DFT (r2SCAN) gives Lu₅BiTe₄ in Immm, no. 71 a volume of 27.8 Å³ per atom.